* Hf2GeSiO8 [I-4], -2.4% equibiaxial strain in (110): DFT-PBEsol (remark: doubtful) hole mass (harmonic mean over directions) 4.088 m_e, energy relative to the unstrained cell 14.54 meV/atom
* In6As5N [P31m], +2.4% equibiaxial strain in (0001): GFN1-xTB (tight binding) volume 26.3 Å³/atom
* NaCuH2S2 [Pccm], -1% equibiaxial strain in (010): HSE03 calculated band gap 2.76 eV
* Ba3ZrTi2O9 [P4/mmm], -1.5% equibiaxial strain in (100): DFT-PBEsol mean electron mass 0.63 m_e
* tetragonal BaTiO3 [P4mm], +1.5% equibiaxial strain in (001): PET-OMAD-S (machine-learned potential) lowest optical phonon at the zone centre (negative if imaginary) -215.1 cm⁻¹
* Sc2TlPAs2 [P-6m2]: SevenNet-l3i5 (machine-learned potential) (remark: without LO-TO splitting) top optical phonon 340 cm-1
* CdHgSe2 [P3m1], [1-100] axis strained uniaxially by +2.4%: optB88-vdW volume 30.8 Å³/atom
* GeSi3 [R3m], at 0.5 GPa: GFN1-xTB (tight binding) volume 22.4 Å³/atom
* Nb2C [P-3m1], at 12 GPa: LAK density of states within about 0.2 eV of the Fermi level 0.284 states/eV per atom, mean Fermi velocity 3.705 10⁵ m/s
* AlSb, sheet, in-plane uniaxial ε = -0.75%, ⊥ shortest lattice translation: DFT-PBEsol work function 4.19 eV
* CuAsF4 [R-3m], on the lattice of CuSbF4: DFT-r2SCAN mean distance to the nearest neighbour 2.133 Å, mean distance from the As site to its 8 nearest neighbours 2.286 Å
* CdZn4S5 [R3m], -1.2% equibiaxial strain in (0001): DFT-PBEsol volume 19.9 Å³/atom